Experiment gives bulk AlMg (phase not stated) a band gap of 0 eV (metallic, no gap). an AlMg(10$\bar{1}$0) slab (#166) (9.6 Å film) was studied in PBE, where its theoretical band gap equals 0.0 eV.
The (100) surface of ZrGeO$_4$ (zirconium germanate) (#12) (5.6 Å film) was studied in PBEsol, where its theoretical band gap equals 3.5 eV.
a CsKO(110) slab (#216) (7.0 Å film) was studied in HSE06@PBE, where its theoretical band gap equals 2.2 eV.
A 2D form of HfS$_2$SnTe$_2$ (#6) (1 layer) was studied in PBEsol, where its theoretical band gap equals 0.0 eV.
When GaAs (phase not stated) is measured, the band gap is 1.43 eV (near room temperature). 2H-gallium arsenide was studied in PBE0@PBE, where its theoretical band gap equals 1.6 eV.
Within LDA, ordered Sn$_{0.375}$Si$_{0.375}$Ge$_{0.25}$ (#1) is found to have a theoretical band gap of 0.0 eV.
Within r2SCAN, a 2D form of ordered ZrNCl$_{0.5}$Br$_{0.5}$ (#160) (2 layers) is found to have a theoretical band gap of 1.8 eV.
Within r2SCAN, an ordered PbS$_{0.6}$Se$_{0.4}$(11$\bar{2}$0) slab (#166) (8.5 Å film) is found to have a theoretical band gap of 1.5 eV.
Within HSE06, a pyrite-type magnesium ditelluride(111) slab (8.2 Å film) (remark: doubtful: the step to a band edge, which was taken from another method's bands, may not hold here) is found to have a theoretical band gap of 0.0 eV.
Experiment gives ZrSSe (P-3m1) a band gap of 1.46 eV (single crystal, n-type, approximate). Within HSE06, ZrSSe (P-3m1) is found to have a theoretical band gap of 1.1 eV.
In the lab, LiNbO3 (R3c) shows a band gap of 4.0 eV (trigonal). Within HSE06@PBE, ferroelectric LiNbO3 (R3c) is found to have a theoretical band gap of 5.5 eV.
PtS$_2$Se$_2$Sn (#10) was studied in optB86b-vdW, where its theoretical band gap equals 0.2 eV.